According to r2SCAN+U, Ni2ZrO5 (P21/c) has a mass density of 5.91 g/cm3, a decomposition energy (negative if stable) of 95 meV/atom and a DOS at the Fermi level of 0.11 per eV per atom.
According to r2SCAN, the (001) surface of MnRhIr (P4/mmm) has a specific surface energy of 2.48 J m-2.